- alpha-cristobalite SiO$_2$ (101) surface bearing 4.9 F per square nanometre, ligand transfer F* + NbCl5 → Cl* + NbFCl4, which hands Cl to a top Si atom (originally bonded to 3 O and 1 F), 1.63 nm² supercell: rev-vdW-DF2//r2SCAN+rVV10 (remark: r2SCAN+rVV10 missed its lab check on barriers; a higher saddle may lie on the way) forward activation barrier starting from the adsorbed reactant 1.04 eV, relative energy of the transition state, with the separated reactants as zero 0.70 eV, backward barrier from the adsorbed product state 0.76 eV, overall activation energy with desorption included, taken as the largest climb from any state to a later one 1.04 eV